Simulation summary

When monoclinic Pt₄Ru₂W [C2/m] is calculated with r2SCAN meta-GGA, the absorption of a small sphere in water (400 to 700 nm) is 8.5 μm²/μm³ and the absorption of a small sphere in water (700 to 1350 nm) is 2.3 μm²/μm³.
We ran HSE06 hybrid DFT on rhombohedral Co₃B₇O₁₃I [R3c] and found that its sizes of the largest moments within atomic spheres (Co) is 2.60 μB.
We ran r2SCAN meta-GGA on tetragonal CoCrCaP₂ [I-4m2] and found that its quadrupole coupling size (Cr) is 6.79 MHz, its highest NQR line (Cr) is 3.40 MHz, its field gradient Vzz (Co) is -0.69 ×10²¹ V/m², its field gradient's asymmetry (Co) is 0.00, its quadrupole coupling size (Co) is 7.05 MHz and its highest NQR line (Co) is 1.51 MHz.
When orthorhombic LuLaS₃ [Cmcm] is calculated with r2SCAN meta-GGA, the computed band gap is 1.07 eV.